At the r2SCAN+rVV10 level, glassy silicon calcium aluminum oxynitride (Si0.65Ca0.24Al0.11O0.906N0.532) (remark: a learned potential made the glass) shows a harmonic heat capacity (500 K) of 0.931 J/(g K) and a harmonic heat capacity (600 K) of 0.986 J/(g K).
According to r2SCAN meta-GGA, non-crystalline Mo0.51Y0.2Zr0.17Al0.12 (remark: a learned potential made the glass) has a harmonic heat capacity (500 K) of 0.286 J/(g K) and a harmonic heat capacity (600 K) of 0.288 J/(g K).